First-principles data

infinite-layer LaNiO2 by r2SCAN (remark: only rough, in a semimetal) → ω_p,mid/ω_p,max (principal values) 0.30
CaAu in Cmcm by r2SCAN → ω_p,mid/ω_p,max (principal values) 0.74, fraction of incident solar radiation absorbed by a flat surface 39 %, visible light transmittance of a film 10 nm thick 52 %, Q_LSP (−ε′/ε″) at 633 nm 0.85, reflectance at 633 nm 62 %, difference in reflectivity between polarization directions at a wavelength of 633 nm 24 points
In5Se2S4 in R-3m by r²SCAN+rVV10 → ω_p,mid/ω_p,max (principal values) 1, fraction of incident solar radiation absorbed by a flat surface 65 %, visible light transmittance of a film 200 nm thick 0.00 %, Q_LSP (−ε′/ε″) at 555 nm 0.00, reflectance at 555 nm 27 %, difference in reflectivity between polarization directions at a wavelength of 555 nm 3 points
ZnHf2S4 in P-3m1 by r2SCAN → ω_p,mid/ω_p,max (principal values) 1, fraction of incident solar radiation absorbed by a flat surface 61 %, visible light transmittance of a film 10 nm thick 80 %, Q_LSP (−ε′/ε″) at 633 nm 0.00, reflectance at 633 nm 16 %, difference in reflectivity between polarization directions at a wavelength of 633 nm 6 points
Ga4Hf4N4S3 in P-3m1 by r²SCAN+rVV10 → ω_p,mid/ω_p,max (principal values) 1, fraction of incident solar radiation absorbed by a flat surface 50 %, visible light transmittance of a film 10 nm thick 54 %, Q_LSP (−ε′/ε″) at 633 nm 0.00, reflectance at 633 nm 52 %, difference in reflectivity between polarization directions at a wavelength of 633 nm 17 points
CaTi3N4 in P6_3/mmc by r2SCAN → ω_p,mid/ω_p,max (principal values) 1, fraction of incident solar radiation absorbed by a flat surface 55 %, visible light transmittance of a film 200 nm thick 0.00 %, Q_LSP (−ε′/ε″) at 555 nm 0.00, reflectance at 555 nm 25 %, difference in reflectivity between polarization directions at a wavelength of 555 nm 2 points
Na4PdAu3 in Im-3m by r2SCAN → ω_p,mid/ω_p,max (principal values) 1, fraction of incident solar radiation absorbed by a flat surface 38 %, a* − b* -9.0
Li3SnGe2 in I4_1/a by r2SCAN → ω_p,mid/ω_p,max (principal values) 1, fraction of incident solar radiation absorbed by a flat surface 49 %, visible light transmittance of a film 10 nm thick 22 %, Q_LSP (−ε′/ε″) at 633 nm 0.00, reflectance at 633 nm 52 %, difference in reflectivity between polarization directions at a wavelength of 633 nm 12 points
K2Na6PdGa in P4/nmm by r2SCAN → ω_p,mid/ω_p,max (principal values) 1, fraction of incident solar radiation absorbed by a flat surface 14 %, visible light transmittance of a film 10 nm thick 77 %, Q_LSP (−ε′/ε″) at 633 nm 4.27, reflectance at 633 nm 86 %, difference in reflectivity between polarization directions at a wavelength of 633 nm 7 points
CuGe2AsTe in P21/c by r²SCAN+rVV10 → ω_p,mid/ω_p,max (principal values) 0.70, fraction of incident solar radiation absorbed by a flat surface 62 %, visible light transmittance of a film 10 nm thick 44 %, Q_LSP (−ε′/ε″) at 1064 nm 0.00, reflectance at 1064 nm 38 %, difference in reflectivity between polarization directions at a wavelength of 1064 nm 53 points
Na7Ca2Pd in Cmcm by r2SCAN → ω_p,mid/ω_p,max (principal values) 0.87, fraction of incident solar radiation absorbed by a flat surface 14 %, visible light transmittance of a film 10 nm thick 74 %, Q_LSP (−ε′/ε″) at 633 nm 4.80, reflectance at 633 nm 88 %, difference in reflectivity between polarization directions at a wavelength of 633 nm 2 points
LaPtAl3 in I4mm by r2SCAN → ω_p,mid/ω_p,max (principal values) 1, fraction of incident solar radiation absorbed by a flat surface 40 %, visible light transmittance of a film 10 nm thick 28 %, Q_LSP (−ε′/ε″) at 633 nm 0.32, reflectance at 633 nm 60 %, difference in reflectivity between polarization directions at a wavelength of 633 nm 11 points
Ca2Y6SbSe7 in R-3m by r2SCAN → ω_p,mid/ω_p,max (principal values) 1, fraction of incident solar radiation absorbed by a flat surface 52 %, visible light transmittance of a film 200 nm thick 1 %, Q_LSP (−ε′/ε″) at 555 nm 0.00, reflectance at 555 nm 20 %, difference in reflectivity between polarization directions at a wavelength of 555 nm 13 points
Li4Au2InSn in P4/mmm by r2SCAN → ω_p,mid/ω_p,max (principal values) 1, fraction of incident solar radiation absorbed by a flat surface 19 %, visible light transmittance of a film 10 nm thick 19 %, Q_LSP (−ε′/ε″) at 633 nm 0.98, reflectance at 633 nm 76 %, difference in reflectivity between polarization directions at a wavelength of 633 nm 3 points
YSiI in P-3m1 by r2SCAN → ω_p,mid/ω_p,max (principal values) 1, fraction of incident solar radiation absorbed by a flat surface 51 %, visible light transmittance of a film 200 nm thick 2 %, Q_LSP (−ε′/ε″) at 555 nm 0.00, reflectance at 555 nm 34 %, difference in reflectivity between polarization directions at a wavelength of 555 nm 2 points
CaLa2PdAu5In3 in I-4m2 by r2SCAN → ω_p,mid/ω_p,max (principal values) 1, fraction of incident solar radiation absorbed by a flat surface 28 %, visible light transmittance of a film 10 nm thick 48 %, Q_LSP (−ε′/ε″) at 633 nm 1.61, reflectance at 633 nm 76 %, difference in reflectivity between polarization directions at a wavelength of 633 nm 1 points
Pt2Si in P-62m by r2SCAN → ω_p,mid/ω_p,max (principal values) 0.81, fraction of incident solar radiation absorbed by a flat surface 47 %, visible light transmittance of a film 10 nm thick 15 %, Q_LSP (−ε′/ε″) at 633 nm 0.00, reflectance at 633 nm 55 %, difference in reflectivity between polarization directions at a wavelength of 633 nm 1 points
Zr4Mo in I4/m by r2SCAN → ω_p,mid/ω_p,max (principal values) 0.87, fraction of incident solar radiation absorbed by a flat surface 39 %, visible light transmittance of a film 10 nm thick 21 %, Q_LSP (−ε′/ε″) at 633 nm 0.00, reflectance at 633 nm 52 %, difference in reflectivity between polarization directions at a wavelength of 633 nm 4 points
Cs3Au7 in Cmmm by r2SCAN → ω_p,mid/ω_p,max (principal values) 0.58, fraction of incident solar radiation absorbed by a flat surface 59 %, Q_LSP (−ε′/ε″) at 1550 nm 0.36, reflectance at 1550 nm 60 %, difference in reflectivity between polarization directions at a wavelength of 1550 nm 52 points
LiMgPtAuSb2 in Pmm2 by r²SCAN+rVV10 → ω_p,mid/ω_p,max (principal values) 0.93, fraction of incident solar radiation absorbed by a flat surface 39 %, visible light transmittance of a film 10 nm thick 69 %, Q_LSP (−ε′/ε″) at 633 nm 1.17, reflectance at 633 nm 62 %, difference in reflectivity between polarization directions at a wavelength of 633 nm 4 points
Rb3Au4 in Cmcm by r2SCAN → ω_p,mid/ω_p,max (principal values) 0.62, fraction of incident solar radiation absorbed by a flat surface 58 %, Q_LSP (−ε′/ε″) at 1064 nm 0.32, reflectance at 1064 nm 43 %, difference in reflectivity between polarization directions at a wavelength of 1064 nm 46 points
Li3Y4MgSn4Bi4 in Amm2 by r²SCAN+rVV10 → ω_p,mid/ω_p,max (principal values) 0.94, fraction of incident solar radiation absorbed by a flat surface 39 %, visible light transmittance of a film 10 nm thick 29 %, Q_LSP (−ε′/ε″) at 1550 nm 0.66, reflectance at 1550 nm 78 %, difference in reflectivity between polarization directions at a wavelength of 1550 nm 17 points
GeSb3Se6 in R3 by r2SCAN → ω_p,mid/ω_p,max (principal values) 1, fraction of incident solar radiation absorbed by a flat surface 52 %, visible light transmittance of a film 10 nm thick 20 %, Q_LSP (−ε′/ε″) at 633 nm 0.00, reflectance at 633 nm 48 %, difference in reflectivity between polarization directions at a wavelength of 633 nm 2 points
SrLa3Te4 in Pm-3m by r2SCAN → ω_p,mid/ω_p,max (principal values) 1, fraction of incident solar radiation absorbed by a flat surface 60 %, visible light transmittance of a film 200 nm thick 9 %, Q_LSP (−ε′/ε″) at 555 nm 0.00, reflectance at 555 nm 8 %, difference in reflectivity between polarization directions at a wavelength of 555 nm 0 points
L12 Mg3In by r2SCAN → ω_p,mid/ω_p,max (principal values) 1, fraction of incident solar radiation absorbed by a flat surface 16 %, visible light transmittance of a film 10 nm thick 19 %, Q_LSP (−ε′/ε″) at 633 nm 1.76, reflectance at 633 nm 84 %, difference in reflectivity between polarization directions at a wavelength of 633 nm 0 points
Np2Cr2C3 in C2/m by r2SCAN (remark: only rough, in a semimetal) → ω_p,mid/ω_p,max (principal values) 0.99
Y2Sc4SiS5 in Cmmm by r2SCAN → ω_p,mid/ω_p,max (principal values) 0.98, fraction of incident solar radiation absorbed by a flat surface 49 %, visible light transmittance of a film 200 nm thick 0.00 %, Q_LSP (−ε′/ε″) at 555 nm 0.00, reflectance at 555 nm 25 %, difference in reflectivity between polarization directions at a wavelength of 555 nm 4 points
ZnAl in P6_3/mmc by r2SCAN → ω_p,mid/ω_p,max (principal values) 0.97, fraction of incident solar radiation absorbed by a flat surface 11 %, visible light transmittance of a film 10 nm thick 9 %, Q_LSP (−ε′/ε″) at 633 nm 2.19, reflectance at 633 nm 90 %, difference in reflectivity between polarization directions at a wavelength of 633 nm 1 points
CaPd2In in Fm-3m by r2SCAN → ω_p,mid/ω_p,max (principal values) 1, fraction of incident solar radiation absorbed by a flat surface 29 %, visible light transmittance of a film 10 nm thick 51 %, Q_LSP (−ε′/ε″) at 633 nm 1.13, reflectance at 633 nm 67 %, difference in reflectivity between polarization directions at a wavelength of 633 nm 0 points
Sr2FeTiO6 in Fm-3m by r2SCAN → ω_p,mid/ω_p,max (principal values) 0.99, fraction of incident solar radiation absorbed by a flat surface 68 %, visible light transmittance of a film 10 nm thick 73 %, Q_LSP (−ε′/ε″) at 633 nm 0.00, reflectance at 633 nm 16 %, a* − b* 12
BaNbO3 in P23 by r2SCAN → ω_p,mid/ω_p,max (principal values) 1, fraction of incident solar radiation absorbed by a flat surface 78 %, visible light transmittance of a film 10 nm thick 86 %, Q_LSP (−ε′/ε″) at 633 nm 0.00, reflectance at 633 nm 12 %, difference in reflectivity between polarization directions at a wavelength of 633 nm 0 points
Sc3GeSe2 in Immm by r2SCAN → ω_p,mid/ω_p,max (principal values) 0.91, fraction of incident solar radiation absorbed by a flat surface 59 %, visible light transmittance of a film 10 nm thick 38 %, Q_LSP (−ε′/ε″) at 633 nm 0.00, reflectance at 633 nm 38 %, difference in reflectivity between polarization directions at a wavelength of 633 nm 3 points